Computed values

Within DFT (PBEsol), enargite-type Cu3PS4 (ε_biax = +0.8% in the (001) plane) (remark: doubtful) is found to have an orientationally averaged electronic relative permittivity ε_r,∞ of 10.28 and a directionally averaged long-wavelength refractive index of 3.206.

Within DFT (PBEsol), Cd2HgMgS4 in I-42m, tetragonal (biaxially strained by +1% in the (001) plane, cell otherwise fixed) (remark: doubtful) is found to have an orientationally averaged electronic relative permittivity ε_r,∞ of 6.345 and a directionally averaged long-wavelength refractive index of 2.519.